{"formula": "cubic SiC", "sg": "F-43m", "case": "Al_Si at the Si core of the 90° Shockley partial dislocation, Burgers vector 1/6⟨112⟩, line along ⟨110⟩, glide plane (111), core structure: glide set, with the double-period reconstruction, one defect per 12.3 Å of line", "xc": "DFT (r2SCAN)", "remark": "not checked against measurements", "charge transition level ε(+1/-1) at the dislocation core, relative to the bulk VBM [eV]": 0.90}